Simulation summary

α-quartz SiO2(10-10) with 7.6 vicinal silanols per nm², etch step (*O)3Si(OH) + HF(g) → (*O)3SiF + H2O(g) (HF replacing OH, with a neighbouring group of the surface as the proton's relay), computational cell spanning 1.31 nm² in the surface plane
functional: HSE06-D3(BJ)//r²SCAN+rVV10
remark: r2SCAN+rVV10 missed its lab check on barriers; a higher saddle may lie on the way
ΔE‡ relative to the adsorbed reactants: 1.70 eV
ΔE_TS vs. isolated reactants: 1.05 eV
reverse barrier height measured from the adsorbed product state: 1.39 eV
effective activation energy E_a,eff (largest rise from any state to any subsequent state, desorption included): 1.73 eV

Mo(110) surface reaction step MoO₂I₂(s) + Si(CH₃)₃(s) → MoO₂I(s) + SiI(CH₃)₃(s), with (s) denoting an adsorbed surface species
functional: harmonic transition-state theory on optB88-vdW//rev-vdW-DF2
remark: the same calculation in rev-vdW-DF2 missed its lab check on barriers
200 °C forward rate constant per site at unit coverages, log10(k/s⁻¹): -9.0
300 °C forward rate constant per site at unit coverages, log10(k/s⁻¹): -4.9
400 °C forward rate constant per site at unit coverages, log10(k/s⁻¹): -2.0

an adlayer of CO on Si-terminated Mo5Si3(110), 1.01 nm² cell
functional: optB88-vdW//rev-vdW-DF2
remark: not checked against measurements
ΔE_ads per adsorbate (mean, 1.0 nm^-2, negative = exothermic): -1.61 eV
ΔE_ads per adsorbate (mean, 4.0 nm^-2, negative = exothermic): -1.45 eV
ΔE_ads per adsorbate (mean, 5.0 nm^-2, negative = exothermic): -1.34 eV
ΔE_ads per adsorbate (mean, 6.0 nm^-2, negative = exothermic): -1.25 eV
ΔE_ads per adsorbate (mean, 8.0 nm^-2, negative = exothermic): -1.12 eV
ΔE_ads per adsorbate (mean, 9.9 nm^-2, negative = exothermic): -0.98 eV

La_Zr + V_O complex at the (010)-plane 180° domain wall in Pca2₁ orthorhombic ZrO₂, Pbca-like DW, reversed tetragonal mode, in-register polar layers, q = +1, pair at nonpolar parent positions (0, 0, 0) and (-0.25, -0.25, -0.25), O site (CN = 3), A_DW = 54 Å² per pair
functional: PBEsol on r²SCAN+rVV10 geometries
remark: not checked against measurements; the defect changes its form as the wall passes; a layer can be half reversed, so the wall's places are only nominal; uncorrected for its images' field, which can attract the wall
energy of attraction between the defect and the domain wall (negative if they repel): -0.018 eV

loss of one F atom from adsorbed PF₃ to the Ir(111) surface, leaving PF₂* and F*
functional: harmonic transition-state theory on r²SCAN+rVV10//rev-vdW-DF2
remark: the same calculation in rev-vdW-DF2 missed its lab check on barriers
lg(k_fwd/s⁻¹) at 200 °C: -2.4
lg(k_fwd/s⁻¹) at 300 °C: 0.2
lg(k_fwd/s⁻¹) at 400 °C: 2.1
log10 of the reverse reaction rate per site in s⁻¹ at unit coverages and 300 °C: 5.1
log10 of the reactive uptake coefficient per gas-surface collision at T = 300 °C: 0.0

L12 ScAl₃ (#221), Zn_Sc defect
functional: GGA-PBEsol
remark: not checked against measurements
diagonal component of the isotropic elastic dipole tensor, P_11 = P_22 = P_33 (positive for lattice expansion): 0.0 eV

gaseous Si(OCH3)4
functional: ωB97X-D3(BJ)
dipole moment μ: 0.01 D

amorphous In-Ga-Zn-O (In:Ga:Zn = 1:3:2), O atom (neighbours Ga at 1.91 Å (which has 5 O), Zn at 1.94 Å (4 O), Zn at 2.07 Å (4 O), Zn at 2.22 Å (4 O); 3.93 Å from the defect) at an O vacancy (charge 0; the missing O was bonded to 3 In and 1 Ga; nearest metals Ga at 1.7 Å, In at 2.2 Å, In at 2.5 Å, In at 2.6 Å and Zn at 3.1 Å), convolved with a 1 eV broadening function, energies calibrated on the observed peak of ZnO
functional: LAK with a full core hole on r²SCAN geometries
remark: not checked against measurements; a learned potential made the glass
cross section at the 1st of 2 maxima in the O K-edge NEXAFS spectrum: 1.49 Mb
O K-edge XAS peak cross-section (peak 2 of 2): 0.45 Mb

zinc-blende InP (F-43m), F on P's site, neutral, F relaxed off the site, like an interstitial beside a vacancy
functional: HSE06 (partly with r²SCAN force constants) + T-matrix and Boltzmann transport
remark: the same calculation in r2SCAN missed its lab check; rough, as an atom is too loosely held to be harmonic
critical defect concentration for a 10% drop in κ_L at 300 K: 6.3e+17 cm⁻³
critical defect concentration for a 50% drop in κ_L at 300 K: 1.2e+19 cm⁻³

Ru (#194), freestanding 0.7 nm (101̄0) film, atomic layers: 6, termination: Ru on both faces, cut 0.78 Å above the adjacent layer, top-face adsorbate: ordered Cl, 8.7 at./nm²
functional: PBEsol on rescaled r²SCAN geometries
remark: functionals differ widely on its moments
N(E_F) per atom of the conductor: 1.43 states/(eV atom)

amorphous indium gallium oxide with an atomic In:Ga ratio of 1:5, O atom (neighbours Ga at 1.85 Å (which has 4 O), Ga at 1.88 Å (4 O), In at 2.12 Å (6 O); 2.48 Å from the defect) at an O vacancy (charge +1; the missing O was bonded to 1 In and 2 Ga; nearest metals In at 2.0 Å, Ga at 2.0 Å, Ga at 3.1 Å, Ga at 3.1 Å and Ga at 3.5 Å)
functional: LAK on r²SCAN geometries
remark: a learned potential made the glass; this form is never the stable one in HSE06
spin-up minus spin-down s-electron count in the atomic PAW sphere: 0.005 electrons
p-projected spin density integrated over the atomic PAW sphere: 0.047 electrons

a bilayer of WSSe (S-W-Se from the bottom) on MoSSe (S-Mo-Se from the bottom) in AbA AbA stacking, sites lettered from the bottom, anions in capitals, strained to a common lattice
functional: rev-vdW-DF2
remark: not checked against measurements
ΔV (top vacuum − bottom vacuum): 1427.0 mV

rock salt ZnO with Be on 25% of the cation sites, stress-free, one quasi-random Zn36Be12O48 cell
functional: r²SCAN+rVV10
remark: this method missed its lab check
ΔE vs. wurtzite (B4): 326.0 meV per formula unit

sinoite (Si₂N₂O), P_Si–Hᵢ pair, charge 0, C1 symmetry, local vibrational mode: the highest of 4, mainly a stretch of P-H
functional: r²SCAN
v = 0 → 1 transition wavenumber in this mode's one-dimensional anharmonic potential: 2251 1/cm
anharmonic wavenumber of the first overtone: 4424 1/cm
anharmonically corrected fundamental band position after H-to-D exchange: 1631 1/cm
ν(H)/ν(D) (anharmonic): 1.380
percentage change in wavenumber from harmonic to anharmonic: -3.6 %

solid Sc(C8H16B)(C5HMe4)2 (C8H16B has SMILES [BH2-]1C2CCCC1CCC2, C5HMe4 has SMILES Cc1c(C)c(C)[cH-]c1C), molecular crystal, SG P1̄, 4 f.u./primitive cell, disordered structure treated as ordered
functional: r²SCAN+rVV10//rev-vdW-DF2
remark: the same calculation in rev-vdW-DF2 missed its lab check on differences between like compounds
sublimation energy at 0 K without ZPE: 150.1 kJ/mol
subl. enthalpy (298 K, ΔE_static − 2RT approximation): 145.1 kJ/mol

oxidative addition Ru(tmm)(CO)₂(g) + NH₃(g) → RuH(NH₂)(tmm)(CO)₂(g), tmm: trimethylenemethane
functional: r²SCAN-D4//ωB97X-D3(BJ)
remark: the same calculation in ωB97M-V missed its lab check on activation energies
activation enthalpy at 298 K relative to the separated reactants on the singlet surface: 72.5 kJ/mol

amorphous Ga-Zn oxide (Ga:Zn = 1:5), Zn atom (neighbours O at 1.94, 1.96, 2.00 and 2.09 Å; nearest metal Ga at 2.86 Å; 4.67 Å from the defect) at an O vacancy holding one H (charge 0; as H on metal; the missing O was bonded to 1 Ga and 3 Zn; nearest metals Ga at 1.7 Å, Zn at 2.1 Å, Zn at 2.1 Å, Zn at 2.5 Å and Ga at 3.2 Å)
functional: HSE06 on r²SCAN geometries
remark: a learned potential made the glass; this form is never the stable one in HSE06
spin-up minus spin-down s-electron count in the atomic PAW sphere: 0.001 electrons
p-projected spin density integrated over the atomic PAW sphere: 0.001 electrons
d-projected spin population within the atomic PAW sphere: 0.001 electrons

Zn dopant at the coincidence-site-lattice interface between Cu(111) and two stacked graphene sheets, substituting on the most open Cu site, one solute atom per 0.66 nm², matched at 12:13 surface cells, rotated by 16.1°, graphene strained by -1.5% and -1.5%
functional: r²SCAN+rVV10
remark: not checked against measurements; an idealized interface, with no sites tried inside the graphene
solute segregation energy, referenced to a substitutional site in bulk Cu (negative values favour segregation): -0.19 eV

α-In₂Se₃-type Ga₂S₃ monolayer, at +2% biaxial strain, uniform polarization reversal at fixed lattice, starting with the fourfold metal below and sixfold above, s is the path length over all atoms
functional: r²SCAN+rVV10
remark: not checked against measurements
energy relative to the start at s = 0.31 Å: 6.6 meV per 5-atom cell
energy relative to the start at s = 0.73 Å: 26.5 meV per 5-atom cell
energy relative to the start at s = 1.01 Å: 40.1 meV per 5-atom cell
energy relative to the start at s = 1.34 Å: 48.4 meV per 5-atom cell
energy relative to the start at s = 1.64 Å: 52.3 meV per 5-atom cell
energy relative to the start at s = 2.01 Å: 53.1 meV per 5-atom cell

amorphous In-Ga-Zn-O (In:Ga:Zn = 3:1:2), In atom (bonded to 6 O; 3.98 Å from the defect) at interstitial H (charge -1; as a hydroxyl; nearest metals Ga at 2.4 Å, In at 2.6 Å, Zn at 2.7 Å, In at 2.7 Å and In at 2.9 Å)
functional: r²SCAN
remark: such values missed their lab check, which had only other elements; a learned potential made the glass; metals trap two of the electrons, and in HSE06 such forms are almost never as stable as charge +1; includes a lasting rearrangement of the glass
¹¹⁵In nuclear quadrupole coupling constant (C_Q): -139 MHz
EFG asymmetry parameter η: 0.53

TiN(111) + 1 ML O (next-layer N sites) + 1/3 ML H (on O), reaction O-H* + MoOF4 → O-MoF4(OH)*, cell footprint 0.93 nm²
functional: optB88-vdW//r²SCAN+rVV10
remark: r2SCAN+rVV10 missed its lab check on barriers; crowded by its periodic images; the adsorbed molecule is an ion
transition-state energy relative to the adsorbed state: 0.45 eV

wurtzite Al0.83Sc0.17N with Lu on 12.5% of the cation sites, stress-free, one quasi-random Al34Sc8Lu6N48 cell
functional: r²SCAN+rVV10
low-frequency dielectric constant for E ⊥ c, clamped cell: 9.18
static relative permittivity ε_r along c at constant strain: 12.34

amorphous In-Ga-Zn-O (In:Ga:Zn = 1:2:1), O atom (neighbours Ga at 1.86 Å (which has 5 O), Zn at 1.88 Å (4 O), In at 2.20 Å (5 O); 3.08 Å from the defect) at an O vacancy (charge 0; the missing O was bonded to 3 In; nearest metals In at 1.8 Å, In at 2.0 Å, In at 2.6 Å, Ga at 3.4 Å and Ga at 4.0 Å)
functional: r²SCAN
remark: such values missed their lab check; a learned potential made the glass; includes a lasting rearrangement of the glass
¹⁷O C_Q: 3.73 MHz
EFG asymmetry parameter η: 0.82

slab model of the orthorhombic Pca21 ZrO₂ (110) surface (free-standing, 10 cation layers), polar axis [001], no adsorbates
functional: r²SCAN+rVV10
remark: not checked against measurements
surface energy per unit area (mean of both faces): 1.89 J/m2
excess energy over the monoclinic bulk crystal (space group P21/c): 472.8 meV per cation
bulk energy of the parent phase with respect to monoclinic P21/c bulk: 34.8 meV per cation
absolute electrostatic potential energy difference between the vacuum regions on either side of the slab: 0.00 eV

the reaction CH2C(CH)CH2* → CH2C(C)CH2* + H* on Si-terminated tetragonal MoSi2(112)
functional: r²SCAN+rVV10//rev-vdW-DF2
remark: the same calculation in rev-vdW-DF2 missed its lab check
activation energy from the adsorbed reactant: 1.37 eV

α-Al₂O₃ (0001) (hydroxylated, bridging OH: 15.3 nm⁻²), surface Al atom (bonded to 5 O; 1.4 Å below the adsorbate-free surface's top heavy atom) beside intact adsorbed MoOCl4, areal coverage of 0.73 per square nanometer
functional: r²SCAN ΔSCF on r²SCAN+rVV10 geometries
remark: its lab check passed, but had no case like this; a bond of the surface opens
ΔBE(Al 2p3/2) vs. the substrate peak: 0.43 eV
initial-state component of the Al 2p3/2 binding energy shift with respect to the substrate line: 0.32 eV
Al 2p3/2 final-state shift vs. the substrate line: 0.11 eV

gaseous AsH2(OSiMe3), name: (trimethylsiloxy)arsine
functional: binary-encounter-Bethe (BEB) theory on Hartree-Fock orbitals with an ωB97M-V threshold
remark: not checked against measurements
maximum of the total ionization cross section σ_ion(E) for electron collisions: 17.2 Å²
electron ionization (EI) cross-section peak energy: 72 eV

formation of Ir(CO)₃ and HCl from IrCl(CO)₃ and a free H atom via gas-phase abstraction
functional: transition-state theory with Eckart tunneling on PW6B95-D3(BJ)//ωB97X-D3(BJ)
remark: not checked against measurements; overstated, as the saddle lies below the reactants; strong spin-orbit coupling is left out
log₁₀[k_∞(100 °C)/(cm³ molec⁻¹ s⁻¹)]: -8.7
log₁₀[k_∞(200 °C)/(cm³ molec⁻¹ s⁻¹)]: -8.6
log₁₀[k_∞(300 °C)/(cm³ molec⁻¹ s⁻¹)]: -8.7
log₁₀[k_∞(400 °C)/(cm³ molec⁻¹ s⁻¹)]: -8.8

bare Cu(111) slab, reaction [CH3O3S]* + HfCl4 → Cl* + [CH3O3S]HfCl3* at a full inhibitor layer of methanesulfonic acid (bound by MeSO3H → CH3SO3* + ½ H2; 5.4 per nm²), cell footprint 1.48 nm²
functional: optB88-vdW//r²SCAN+rVV10
remark: not checked against measurements; the reference layer relaxed to a lower form
saddle-point energy relative to the isolated reactants: 0.21 eV
transition-state energy relative to the adsorbed state: 1.32 eV
adsorbed-product state energy with respect to the isolated reactants: -1.57 eV

reaction H2* + Br* → HBr* + H* on Si-terminated C54-TiSi2(111)
functional: harmonic transition-state theory on optB88-vdW//rev-vdW-DF2
remark: the same calculation in rev-vdW-DF2 missed its lab check on barriers; DFT didn't follow the whole path
200 °C forward rate constant per site at unit coverages, log10(k/s⁻¹): -0.2
300 °C forward rate constant per site at unit coverages, log10(k/s⁻¹): 1.4
400 °C forward rate constant per site at unit coverages, log10(k/s⁻¹): 2.6
log10 of the reverse reaction rate per site in s⁻¹ at unit coverages and 300 °C: 10.6

hydroxylated monoclinic HfO2(-111), with 2.3 terminal OH and 2.3 bridging OH per nm², surface O atom (bonded to 3 Hf, and to Hf of the adsorbate; 1.2 Å below the adsorbate-free surface's top heavy atom) beside the adsorbed product of the step O-H* + Hf(NEt2)4 → O-Hf(NEt2)3* + HNEt2, coverage 0.76 per nm²
functional: HSE06 ΔSCF on r²SCAN+rVV10 geometries
remark: its lab check passed, but had no case like this; the product may have lower forms
O 1s binding energy (referenced to the vacuum level of the adsorbate-free surface, calibrated to one measured line): 535.09 eV
ΔBE(O 1s) vs. the substrate peak: -0.11 eV

amorphous In-Ga-Zn-O (In:Ga:Zn = 2:3:1), In atom (bonded to 5 O at 2.07 to 2.28 Å), pristine structure from quench run 2
functional: r²SCAN with semicore states
remark: such values missed their lab check, which had only other elements; a learned potential made the glass
¹¹⁵In nuclear quadrupole coupling constant (C_Q): 253 MHz